1. short-circuited TiN(111)/Pca2_1-Hf₀.₅Zr₀.₅O₂(001)/TiN(111) heterostructure with each electrode terminated by its Ti plane, 8 cation planes thick, ordered alloy, rock-salt TiN strained to fit the film, abrupt single-domain model, polarization counted from cubic fluorite, with 1/2 O added for each outermost cation at its top interface: PBEsol on r²SCAN+rVV10 geometries (remark: not checked against measurements) Φ_Bn(P↑) − Φ_Bn(P↓), averaged over both interfaces 0.05 eV, E_up − E_down per unit area 0.17 J/m²
2. wurtzite Al₀.₆₇Sc₀.₃₃N(0001) capacitor with short-circuited Al(111) electrodes, 8 cation planes thick, ordered alloy with zigzag chains of the rarer cation, fcc Al strained to fit the film, abrupt single-domain model, with 1/3 F added for each outermost cation at its top interface: PBEsol on r²SCAN+rVV10 geometries (remark: not checked against measurements; an electrode reconstructed) Φ_Bn(P↑) − Φ_Bn(P↓), averaged over both interfaces -0.55 eV, E_up − E_down per unit area -0.24 J/m²
3. a shorted capacitor of polar (Pca21) Hf0.5Zr0.5O2 (001) between W(110) electrodes, 8 cation planes thick, ordered alloy, bcc W strained to fit the film, abrupt single-domain model, polarization counted from cubic fluorite, with 1/2 F added for each outermost cation at its top interface: r²SCAN+rVV10 (remark: not checked against measurements) Φ_Bn(P↑) − Φ_Bn(P↓), averaged over both interfaces 0.16 eV, E_up − E_down per unit area -0.19 J/m², top-electrode voltage at which both polarization states are equally stable (to first order) 0.16 V
4. shorted FeCAP made of (001)-oriented Pca21 Hf₀.₅Zr₀.₅O₂ and Mo(110) electrodes, 8 cation planes thick, ordered alloy, bcc Mo strained to fit the film, abrupt single-domain model, polarization counted from cubic fluorite, with 1/2 O removed and 1/2 F added for each outermost cation at its top interface: TASK on r²SCAN+rVV10 geometries (remark: not checked against measurements) Φ_Bn(P↑) − Φ_Bn(P↓), averaged over both interfaces 0.12 eV
5. a shorted capacitor of wurtzite Al0.67Sc0.33N (0001) between Ti-ended TiN(111) electrodes, 8 cation planes thick, ordered alloy with zigzag chains of the rarer cation, rock-salt TiN strained to fit the film, abrupt single-domain model, with 2/3 N added for each outermost cation at its top interface: TASK on r²SCAN+rVV10 geometries (remark: not checked against measurements; the electrode is strained by up to 5.6%; an electrode reconstructed) Φ_Bn(P↑) − Φ_Bn(P↓), averaged over both interfaces -0.66 eV
6. metal–ferroelectric–metal stack (P4mm BaTiO₃ (001) film, CoAl (001) electrodes with Co termination, short-circuited), 16 cation planes thick, ending in TiO2 below and BaO above, CsCl-type CoAl strained to fit the film, abrupt single-domain model: r²SCAN+rVV10 (remark: not checked against measurements; carriers spilled into the film in r2SCAN+rVV10, so barriers and fields reflect a pinned band edge, not the interface; sensitive to spin) Φ_Bn(P↑) − Φ_Bn(P↓), averaged over both interfaces -0.10 eV
7. (001)-oriented SrRuO₃/P4mm-BaTiO₃/SrRuO₃ heterostructure with RuO₂-terminated electrodes under short-circuit boundary conditions, 17 cation planes thick, ending in BaO, cubic perovskite SrRuO3 strained to fit the film, abrupt single-domain model, with Pb in place of all the outermost cations at its top interface: LDA on r²SCAN+rVV10 geometries (remark: not checked against measurements; sensitive to spin; a band edge may be pinned at the Fermi level; a band edge is near the Fermi level in r2SCAN+rVV10, so carriers may spill into the film) Φ_Bn(P↑) − Φ_Bn(P↓), averaged over both interfaces 0.11 eV
8. shorted FeCAP made of (111)-oriented Pca21 Hf₀.₅Zr₀.₅O₂ and Ru(0001) electrodes, 6 cation planes thick, ordered alloy, hcp Ru strained to fit the film, abrupt single-domain model, polarization counted from cubic fluorite, with 1/4 O added for each outermost cation at its top interface: RPBE on r²SCAN+rVV10 geometries (remark: not checked against measurements) Φ_Bn(P↑) − Φ_Bn(P↓), averaged over both interfaces -0.06 eV, E_up − E_down per unit area -0.35 J/m²